Compound & Space group & Case & Method & Remark & Result \\
\hline
free-standing monolayer 1H-WS2 with two S vacancies, one in each face and as close as they can be & - & in a periodic sheet of 79 atoms & HSE06+rVV10 on r2SCAN+rVV10 geometries & - & highest occupied eigenvalue aligned to the vacuum level -6.19 eV; LUMO energy relative to the vacuum level -4.34 eV \\
SiO(a) → O(a) + Si(a) on the TaSi2(10-12) surface terminated by Si & - & - & r2SCAN+rVV10//rev-vdW-DF2 & the same calculation in rev-vdW-DF2 missed its lab check & transition-state energy relative to the adsorbed reactant 0.47 eV; saddle-point energy with respect to the gaseous reactant -2.52 eV \\
water-induced Si–H scission in the Si model cluster Si(SiH3)F2-H under aqueous conditions & - & 3 further explicit waters, in pure water, an alternative to the lowest path found, associative path & r2SCAN-D4/SMD//B3LYP-D4 & this method missed its lab check & activation free energy at 25 °C (largest rise from the reactants or any earlier minimum) 43.5 kJ mol⁻¹ \\
gaseous MnBr(CO)2⁺ & - & sextet, cation of: bromodicarbonylmanganese & ωB97X-D3(BJ) & - & Hirshfeld charge on Mn 0.57 e; Hirshfeld charge on Br -0.13 e; Hirshfeld charge on each CO ligand 0.28 e; Hirshfeld spin population on the Mn atom 4.63; Hirshfeld spin population on the Br atom 0.21; Hirshfeld spin population ρ_s of each carbonyl 0.08 \\
gas-phase reaction MoO2Br2 + Si(O)(OSiH3)2 → MoO2(OSiBr(OSiH3)2)Br & - & second reactant: a molecular model of a silanone, which is an Si=O; surface modeled: silica & ωB97X-D3(BJ) & - & Hirshfeld charge at the Mo center of the product 0.92 e; Hirshfeld charge of the reaction-site Si atom in the product 0.54 e \\
surface reaction C2H4(ads) + O(ads) → CH2CH(ads) + OH(ads) on Rh(111) & - & - & optB88-vdW//rev-vdW-DF2 & not checked against measurements & reaction energy E_rxn, non-interacting separate adsorbates 0.33 eV \\
ScF3(100) at its fivefold site & - & reaction Sc(NMe2)* + F* + Ga(NMe2)3(g) → Sc(NMe2)2* + GaF(NMe2)2(g) at a top Sc atom (originally bonded to 5 F), 1.62 nm² cell & HSE06-D3(BJ)//r2SCAN+rVV10 & not checked against measurements; a state may be metastable & ΔE_rxn for the ligand-uptake step 0.87 eV \\
decomposition of surface-bound RuCl2(CO)2 to RuCl2(CO)* and CO* on Ru/Si-terminated CsCl-type RuSi (110) & - & - & harmonic transition-state theory on RPBE//rev-vdW-DF2 & further bonds break past the saddle & log10 of the forward rate constant in s⁻¹ at 200 °C 6.2; log10 of the forward rate constant in s⁻¹ at 300 °C 7.4; log10 of the forward rate constant in s⁻¹ at 400 °C 8.3; log₁₀(k_−1/s⁻¹), reverse step, per site with θ = 1 for each reacting adsorbate, T = 300 °C 4.0 \\
substitutional C on Si sites at the Σ11 (113)[1-10] symmetric tilt grain boundary of fluorite-type NiSi2 & - & substituting on the most compressed Si site, one solute atom per 0.72 nm² & r2SCAN meta-GGA & not checked against measurements; the solute relaxes over 1 Å off that site & segregation energy E_seg (zero: solute substituting in bulk NiSi2, negative: bound) -0.40 eV \\
diamond cubic Si & Fd-3m & vacancy of Si next to a vacancy of Si, in its lowest form at each charge & DD-r2SCAN & the spin is unsure & relaxation volume ΔV_rel of the -1 charge state, Fermi energy at the valence band edge -25.2 Å³; defect relaxation volume in charge state -1 at E_F = E_CBM -22.5 Å³; min. slope of formation energy vs. (001) biaxial tensile strain across orientational variants of the defect, q = -1, E_F = VBM 150 meV/%; largest (most positive) strain derivative of the formation energy among defect orientations, (001) biaxial tension, charge state -1, Fermi level at the valence band maximum 291 meV/%; strain sensitivity of the defect formation energy under [110] uniaxial tensile stress, signed minimum over orientations (q = -1, Fermi level at VBM) 36 meV/%; upper limit over orientations of the formation energy vs. tensile strain slope, uniaxial stress along [110], charge -1, Fermi energy at the valence band edge 237 meV/% \\
GaN (wurtzite), Gd content 8.33% of cation sites & - & (0001) film at -1% biaxial strain, one quasi-random Ga44Gd4N48 cell & DFT-LDA & the same calculation in r2SCAN+rVV10 missed its lab check & ion-clamped dielectric constant perpendicular to c 5.91; ε_zz^∞ (z ∥ c) 6.13 \\
post-reaction complex of the silylation RuCl2(CO)3 + Si2H6 → Ru(SiH3)Cl(CO)3 + SiH3Cl in the gas phase & - & singlet & ωB97X-D3(BJ) & - & separation of the silicon and chlorine atoms between which the reaction forms a bond 2.03 Å; Si-Cl MBO (bond formed on reaction) 1.18 \\